{"compound": "Sc2Rh5B2Ge", "space_group": "P4/mbm", "method": "DFT-LDA", "mean density of states in a window of roughly ±0.4 eV centred on EF [states/eV per atom]": 0.276}
{"compound": "Au4Ga3Sn3", "space_group": "P3m1", "method": "SCAN+rVV10", "mean density of states in a window of roughly ±0.4 eV centred on EF [states/eV per atom]": 0.324}
{"compound": "Ba4Mg3Zn", "space_group": "P4/mmm", "system": "In incorporated on the Zn sublattice (In_Zn), 1 in 4", "method": "HSE06 hybrid DFT", "mean density of states in a window of roughly ±0.4 eV centred on EF [states/eV per atom]": 0.787}
{"compound": "Ge2SbTi5", "space_group": "I4/mcm", "method": "HISS", "mean density of states in a window of roughly ±0.4 eV centred on EF [states/eV per atom]": 0.646}
{"compound": "Au3Pt", "space_group": "Pmm2", "method": "r2SCAN meta-GGA", "mean density of states in a window of roughly ±0.4 eV centred on EF [states/eV per atom]": 0.406}
{"compound": "PdSSe", "space_group": "P3m1", "system": "Cl incorporated on the S sublattice (Cl_S), 1 in 9", "method": "optB88-vdW", "mean density of states in a window of roughly ±0.4 eV centred on EF [states/eV per atom]": 0.400}
{"compound": "delta′-dititanium nitride", "method": "SCAN+rVV10", "mean density of states in a window of roughly ±0.4 eV centred on EF [states/eV per atom]": 0.451}
{"compound": "GaHf3O", "space_group": "Cmcm", "method": "DFT (PBEsol)", "mean density of states in a window of roughly ±0.4 eV centred on EF [states/eV per atom]": 0.509}